Simulation summary

We ran r2SCAN on Pd replacing Ni in Ni3La7 (P6_3mc, #186) (doped with 16.7% palladium) and found that its electronic DOS in a window of about ±0.4 eV centered on the Fermi energy is 1.037 states/eV per atom. When Ga3AsP2 (P4mm) is calculated with r2SCAN, the electronic DOS in a window of about ±0.4 eV centered on the Fermi energy is 0.330 states/eV per atom. We ran LDA on Ga substituting for Al (11-fold site) in δ-Al3Ni2 (P-3m1) (1 in 18) and found that its electronic DOS in a window of about ±0.4 eV centered on the Fermi energy is 0.293 states/eV per atom. We ran optB86b-vdW on NbTa5C6 (P2/m, #10) and found that its electronic DOS in a window of about ±0.4 eV centered on the Fermi energy is 0.318 states/eV per atom. When a neutral S-on-Mo antisite in MoTiS2Se2 (P-6m2, #187) (24-atom simulation cell) is calculated with GFN1-xTB (tight binding), the electronic DOS in a window of about ±0.4 eV centered on the Fermi energy is 0.737 states/eV per atom. We ran PBEsol on a neutral Ru vacancy defect in RuMo (P-6m2, #187) (+1.2% biaxial strain in the (0001) plane, 36-atom supercell) and found that its electronic DOS in a window of about ±0.4 eV centered on the Fermi energy is 0.987 states/eV per atom. When B replacing C in MAX-phase GaMo2C (-0.75% biaxial strain in the (0001) plane (indexed on the ordered cell), 25% B doping) is calculated with LDA, the electronic DOS in a window of about ±0.4 eV centered on the Fermi energy is 0.563 states/eV per atom. When the neutral C self-interstitial in Sn4C3Ge (R3m, #160) (32-atom simulation cell) is calculated with PBE, the electronic DOS in a window of about ±0.4 eV centered on the Fermi energy is 0.179 states/eV per atom. When a neutral As vacancy defect in AgEuAs (P6_3/mmc, #194) (24-atom simulation cell) is calculated with PBE, the electronic DOS in a window of about ±0.4 eV centered on the Fermi energy is 1.119 states/eV per atom, the spin polarisation near the Fermi level is 80.61 %, the net spin magnetic moment per cell is 55.88 μB and the maximum atom-resolved spin moment is 6.591 μB. We ran rev-vdW-DF2 on P replacing Te in PtTe (R-3m, #166) (doped with 25% phosphorus and biaxially strained by +1% in the (0001) plane) and found that its electronic DOS in a window of about ±0.4 eV centered on the Fermi energy is 0.427 states/eV per atom. We ran PBEsol on S replacing N (site 3 of 4) in ordered W0.5Mo0.5N (P3m1, #156) (on 1 of 16 sublattice sites) and found that its electronic DOS in a window of about ±0.4 eV centered on the Fermi energy is 0.423 states/eV per atom. We ran LDA on NbMoSe4 (P-3m1) (remark: doubtful) and found that its electronic DOS in a window of about ±0.4 eV centered on the Fermi energy is 0.387 states/eV per atom. We ran SCAN on ordered NbW0.5Mo0.5 (Pmm2, #25) and found that its electronic DOS in a window of about ±0.4 eV centered on the Fermi energy is 0.647 states/eV per atom. When a neutral monovacancy in simple cubic Ge (32-atom simulation cell) is calculated with PBEsol, the electronic DOS in a window of about ±0.4 eV centered on the Fermi energy is 0.445 states/eV per atom. We ran r2SCAN on SnGe2CSi8 (Cm) and found that its electronic DOS in a window of about ±0.4 eV centered on the Fermi energy is 0.076 states/eV per atom and its maximum zone-centre vibrational frequency of the computational cell is 674.1 cm^-1. When Au substituting for Ni in YNi2B2C (I4/mmm) (25% Au) is calculated with PBE, the electronic DOS in a window of about ±0.4 eV centered on the Fermi energy is 0.466 states/eV per atom. When Sb replacing Ge in AlMoGe (P3_212, #153) (on 1 of 9 sublattice sites) is calculated with PBEsol, the electronic DOS in a window of about ±0.4 eV centered on the Fermi energy is 0.487 states/eV per atom. When OsHf (R-3m, #166) (ε_biaxial = +2%, strain plane (111)) is calculated with AM05, the electronic DOS in a window of about ±0.4 eV centered on the Fermi energy is 0.161 states/eV per atom. We ran rVV10 on Zr3Se4Te2 (P3m1, #156) and found that its electronic DOS in a window of about ±0.4 eV centered on the Fermi energy is 0.210 states/eV per atom. When YCuAsP (P4/nmm) is calculated with r2SCAN, the electronic DOS in a window of about ±0.4 eV centered on the Fermi energy is 0.183 states/eV per atom. We ran PBE on Ge replacing Ni in delafossite NiAgO2 (R-3m, #166) (doped with 25% germanium) and found that its electronic DOS in a window of about ±0.4 eV centered on the Fermi energy is 0.331 states/eV per atom, its spin polarisation near the Fermi level is 90.52 %, its net spin magnetic moment per cell is 4 μB and its maximum atom-resolved spin moment is 1.032 μB. When GaIn2Sb3 (P3m1, #156) is calculated with LDA, the electronic DOS in a window of about ±0.4 eV centered on the Fermi energy is 0.072 states/eV per atom. When a neutral W vacancy defect in MoWNb (P3m1, #156) (27-atom simulation cell) is calculated with PBEsol, the electronic DOS in a window of about ±0.4 eV centered on the Fermi energy is 0.669 states/eV per atom. Experiment gives PtMnSb (half-Heusler, F-43m) an ordered moment of 4.02 μB (for Mn, spin moment only, XMCD sum rules). We ran PBEsol on PtMnSb (P4_2/mmc, #131) and found that its electronic DOS in a window of about ±0.4 eV centered on the Fermi energy is 0.504 states/eV per atom, its spin polarisation near the Fermi level is -18.92 % and its maximum atom-resolved spin moment is 3.949 μB.